Within r2SCAN + SOC, the potassium strontium cerium telluride K₂SrCeTe₄ (P2/m, no. 10) is found to have a valence spin splitting of 0.00 meV, a valence spin splitting coefficient α of 0.00 eV Å, a conduction spin splitting of 0.00 meV and a conduction spin splitting coefficient α of 0.00 eV Å.
The 99Ru Mössbauer spectrum of ThRu4P12 (Im-3) was studied in DFT-r2SCAN, where its isomer shift against Ru metal (Ru) equals -0.18 mm/s, its quadrupole coupling (Ru) equals 0.26 mm/s, its field gradient Vzz (Ru) equals 3.38 ×10²¹ V/m² and its field gradient's asymmetry (Ru) equals 0.00.
the Ca-Ag-Zn compound Ca₂Ag₃Zn (Cm, no. 8) was studied in DFT-r2SCAN, where its absorption of a small sphere in water (400 to 700 nm) equals 28 μm²/μm³ and its absorption of a small sphere in water (700 to 1350 nm) equals 4.8 μm²/μm³.
Within DFT-r2SCAN, the sodium magnesium chloride Na₂MgCl₄ (Pbam, no. 55) is found to have a mean Bader basin volume (Na) of 9.5 Å³, a mean Bader basin volume (Mg) of 5.6 Å³ and a mean Bader basin volume (Cl) of 32.2 Å³.
RaNp(PO₄)₂ (C2/c, no. 15) was studied in DFT-r2SCAN, where its net magnetic moment equals 0.0 μB/atom.
Within DFT-r2SCAN, the zirconium molybdenum ruthenium boride Zr₂MoRu₅B₂ (P4/mbm, no. 127) is found to have a states at the Fermi level of 0.29 per eV per atom.
Within DFT-r2SCAN, La2Pd6Si3 (P-62m) is found to have an electrons per atom (filled shells, La 5d) of 2.1, a band centre from the Fermi level (filled shells, La 5d) of -2.69 eV, an electrons per atom (filled shells, La 4f) of 0.2, a band centre from the Fermi level (filled shells, La 4f) of -2.18 eV, an electrons per atom (filled shells, Pd 4d) of 9.3 and a band centre from the Fermi level (filled shells, Pd 4d) of -3.30 eV.
Within DFT-r2SCAN, the silver niobium tungsten oxide AgNbWO₆ (P3̄1c, no. 163) is found to have an energy above hull of 64 meV/atom, a cohesive energy of 5.94 eV/atom, a density of 6.74 g/cm³ and a formation energy with spin-orbit coupling of -2.121 eV/atom.
Within DFT-r2SCAN, Li2Sc2ZrSe6 (C2/m) is found to have an electrons per atom (filled shells, Sc 3d) of 1.6, an electrons per atom (filled shells, Zr 4d) of 2.6, an electrons per atom (filled shells, Se 4p) of 4.8 and a band centre from the valence band top (filled shells, Se 4p) of -2.28 eV.
C₂₄H₂₈O₁₁S₂ (C2, no. 5) was studied in r2SCAN+rVV10, where its electron density of states mass equals 10 m_e, its effective density of conduction states at 300 K equals 8.1e+20 per cm³, its distance to the next conduction band equals 0.00 eV, its hole mass equals 36 m_e, its hole density of states mass equals 12 m_e and its effective density of valence states at 300 K equals 1.1e+21 per cm³.
Within r2SCAN+rVV10, SrCuSb (I41md) is found to have a wavelength (dip in reflectance) of 400 nm and a reflectance (dip in reflectance) of 35 %.
4H-Ge (P63/mmc) was studied in DFT-HSE06, where its calculated band gap equals 0.6 eV.
Hf2Rh2BiSb (Pm) was studied in DFT-r2SCAN, where its mean electron effective mass equals 1.10 m_e.
the strontium yttrium telluride Sr₃YTe₄ (Cmmm, no. 65) was studied in r2SCAN+rVV10, where its states at the Fermi level per eV per atom of its element (Sr 4d) equals 0.30, its states at the Fermi level per eV per atom of its element (Y 4d) equals 1.18, its states at the Fermi level per eV per atom of its element (Te 5s) equals 0.003 and its states at the Fermi level per eV per atom of its element (Te 5p) equals 0.041.
strontium ferrate(IV) (C2/m, no. 12) was studied in r2SCAN+U, where its nearest neighbours (O–O) equals 1.48 Å, its nearest neighbours (Fe–O) equals 1.84 Å and its nearest neighbours (Sr–O) equals 2.46 Å.
the La-Ga-Al compound La₈Ga₂Al (Immm, no. 71) was studied in DFT-r2SCAN, where its formation energy equals -0.3 eV/atom.
Cu₂Mg₂(PO₄)₂(OH)₂·5H₂O (C2/c, no. 15) was studied in r2SCAN+rVV10, where its elastic constant (C44) equals 48.2 GPa, its elastic constant (C55) equals 22.3 GPa, its elastic constant (C66) equals 26.4 GPa, its elastic constant (C15) equals -1.2 GPa, its elastic constant (C25) equals 1.0 GPa and its elastic constant (C35) equals -7.4 GPa.
Within DFT-r2SCAN, half-Heusler VCoSb is found to have a reflectance (450 nm) of 51 %, a reflectance (550 nm) of 47 %, a reflectance (633 nm) of 48 % and a reflectance (650 nm) of 48 %.
MgS (R3m) was studied in DFT-r2SCAN, where its electron density of states mass equals 0.28 m_e, its effective density of conduction states at 300 K equals 3.7e+18 per cm³, its distance to the next conduction band equals 0.56 eV, its hole mass equals 2.4 m_e, its hole density of states mass equals 3.5 m_e and its effective density of valence states at 300 K equals 1.6e+20 per cm³.
Within r2SCAN+rVV10, RbKHfTe3 (P21/m) is found to have a calculated least direct gap of 0.92 eV and a calculated band gap with spin-orbit coupling of 0.77 eV.
the Ti-Fe-Rh compound TiFeRh₆ (P4/mmm, no. 123) was studied in DFT-r2SCAN, where its elastic constant (C11) equals 452 GPa, its elastic constant (C12) equals 102 GPa, its elastic constant (C13) equals 193 GPa, its elastic constant (C33) equals 363 GPa, its elastic constant (C44) equals 173 GPa and its elastic constant (C66) equals 87.8 GPa.
the U-Mn-Al compound UMnAl₂ (Cmcm, no. 63) was studied in DFT-r2SCAN, where its formation energy equals -0.3 eV/atom.
Within DFT-r2SCAN, YPt4Au (F-43m) is found to have a field gradient Vzz (Y) of 0.00 ×10²¹ V/m².
MnVTe4 (P2/m) was studied in r2SCAN+rVV10, where its electrons per atom (filled shells, Te 5p) equals 4.4 and its band centre from the Fermi level (filled shells, Te 5p) equals -2.68 eV.